Simulation summary

1. ZrMoS₄ in #6: GFN1-xTB (tight binding) (remark: doubtful: it relaxed to a cell whose proportions differ from the given one's by over 8%) minimum optical phonon frequency ω_min at the Γ point (imaginary modes negative) 104.1 1/cm
2. YZn₃Al₄ in #123: PBEsol stiffness matrix element C33 134.3 GPa, stiffness matrix element C44 61.71 GPa, Poisson's ratio (Voigt–Reuss–Hill average) 0.277, polycrystalline longitudinal sound velocity 5.571 km s⁻¹, polycrystalline transverse sound velocity 3.094 km s⁻¹, θD from elastic constants 393.9 K
3. Ba₂GeO₄ in #139, +1% strain applied along the [001] axis: HSE06 theoretical minimum direct band gap 4.558 eV, strain energy per atom 0.530 meV atom⁻¹, σ_uniaxial (tensile > 0) 1.125 GPa
4. LaAuZn2Sn in Imm2: HSE06 density of states within about 0.2 eV of the Fermi energy 0.304 states/eV per atom